Simulation summary

* amorphous Si3N4 with 4.3 NH2 and 4.3 NH per nm² versus amorphous SiO2 with 4.1 OH per nm², initial uptake of tetraisopropoxohafnium with no inhibitor, precursor at 10 Pa: transition-state theory on optB88-vdW//r2SCAN+rVV10 (no better than guessing on published processes) (remark: r2SCAN+rVV10 missed its lab check on sticking probabilities; first steps on ideal surfaces, not a film's selectivity; one patch of a glass that a learned potential made; the slab has a lower form; this approach missed its lab check on selectivity) log10(R_Si<sub>3</sub>N<sub>4</sub>/R_SiO<sub>2</sub>) for uptake at 150 °C 0.0, log10(R_Si<sub>3</sub>N<sub>4</sub>/R_SiO<sub>2</sub>) for uptake at 250 °C 0.0, log10(R_Si<sub>3</sub>N<sub>4</sub>/R_SiO<sub>2</sub>) for uptake at 350 °C -0.2